Computed values

[r²SCAN+SOC] Ta5Nb3C2N2 [P3m1], neutral C-site vacancy (VC) (site 2 of 2), 48-atom cell, μ_i = μ_i(pure element): formation energy = 3.1 eV
[HSE06] Zr2Pd9Ge [P4/mmm], neutral Zr-on-Pd antisite (site 4 of 4), 24-atom cell, from the pure elements (remark: doubtful: it includes the strain energy of another functional's geometry): formation energy = 0.5 eV
[SCAN+rVV10] Rb2CaMgBi2 [P-4m2], neutral antisite Ca on the Mg sublattice (CaMg), 24-atom cell, μ_i = μ_i(pure element) (remark: doubtful: it includes the strain energy of another functional's geometry): formation energy = -0.6 eV
[HSE06] InAl3P4 [Pm], neutral In-on-P antisite (site 1 of 4), 32-atom cell, from the pure elements (remark: doubtful: it includes the strain energy of another functional's geometry): formation energy = 4.1 eV
[HSE06] Sc6AlN7 [R-3], neutral Sc-site vacancy (VSc), 28-atom cell, μ_i = μ_i(pure element) (remark: doubtful: it includes the strain energy of another functional's geometry): formation energy = 11.4 eV
[MS-B86bl] Sc2ZrAl6 [P6/mmm], neutral antisite Al on the Zr sublattice (AlZr), 54-atom cell, μ_i = μ_i(pure element) (remark: doubtful: it includes the strain energy of another functional's geometry): formation energy = 1.5 eV
[r2SCAN] NaSr3RuO6 [R-3c], neutral Na-site vacancy (VNa), 44-atom cell, μ_i = μ_i(pure element) (remark: not the ground state; doubtful: two programs disagree under PBEsol): formation energy = 3.4 eV
[HSE06] Pt5AlSi [P4/mmm], neutral Si-site vacancy (VSi), 28-atom cell, μ_i = μ_i(pure element) (remark: doubtful: it includes the strain energy of another functional's geometry): formation energy = 5.2 eV
[r²SCAN+SOC] Sc4AgCu2Zn [R-3m], neutral Zn-site vacancy (VZn), 32-atom cell, μ_i = μ_i(pure element): formation energy = 1.5 eV
[r²SCAN+rVV10] Sb6S2Se4Te3 [P1], neutral Se vacancy (site 1 of 4), 30-atom cell, from the pure elements (remark: doubtful: it includes the strain energy of another functional's geometry): formation energy = 1.3 eV
[LDA] Cd3S2Se [Immm], neutral O interstitial, 30-atom cell, from the pure elements (remark: doubtful: it includes the strain energy of another functional's geometry): formation energy = -1.5 eV
[HSE06] In4P3Sb [R3m], neutral antisite P on the Sb sublattice (PSb), 32-atom cell, μ_i = μ_i(pure element) (remark: doubtful: it includes the strain energy of another functional's geometry): formation energy = -0.5 eV
[HSE06] Sr2IrN2 [I4/mmm], neutral Sr vacancy, 25-atom cell, from the pure elements (remark: doubtful: it includes the strain energy of another functional's geometry): formation energy = 2.3 eV
[r²SCAN-L] MgRuAs [Pnma], neutral As self-interstitial (As_i), 24-atom cell, μ_i = μ_i(pure element) (remark: doubtful: it includes the strain energy of another functional's geometry): formation energy = 3.1 eV
[PBEsol] HfNi6Sb [P4/mmm], neutral Ni-site vacancy (VNi) (next to 8 Ni and 4 Sb), 32-atom cell, μ_i = μ_i(pure element): formation energy = 0.8 eV
[MACE-MPA-0+D3(BJ) (machine-learned potential)] Ba2Sc2O5 [Ima2], neutral O-site vacancy (VO) (6-fold site), 36-atom cell, μ_i = μ_i(pure element): formation energy = 5.0 eV
[r2SCAN] SnGe3 [C2], neutral Ge-site vacancy (VGe) (site 5 of 5), Sn-rich limit, 36-atom supercell: formation energy = 2.2 eV
[PBEsol] MgCd2Zn4O7 [Cm], neutral O vacancy (site 5 of 7), 42-atom cell, from the pure elements: formation energy = 3.5 eV
[HSE06] GeSi7 [Pmn21], neutral Ge vacancy, 32-atom cell, Si-rich (remark: doubtful: it includes the strain energy of another functional's geometry): formation energy = 3.8 eV
[PBEsol] Zr2InSn [P4/mmm], neutral Sn-on-In antisite, 32-atom cell, from the pure elements: formation energy = -0.2 eV
[revTPSS] Ta4Nb2C3 [P3m1], neutral interstitial B (B_i), 36-atom cell, μ_i = μ_i(pure element) (remark: doubtful: it includes the strain energy of another functional's geometry): formation energy = -0.4 eV
[PET-OMAD-S (machine-learned potential)] La6SnGe [P4/mmm], neutral La-site vacancy (VLa) (next to 8 La and 4 Sn), 32-atom cell, μ_i = μ_i(pure element): formation energy = 1.2 eV
[r2SCAN] In2AlAs3 [P-3m1], neutral antisite Al on the As sublattice (AlAs) (next to 6 In), 24-atom cell, μ_i = μ_i(pure element) (remark: doubtful): formation energy = 1.0 eV
[r2SCAN] Cd7Se5Te2 [R3m], neutral Cd-on-Te antisite (site 2 of 2), 42-atom cell, from the pure elements: formation energy = 2.9 eV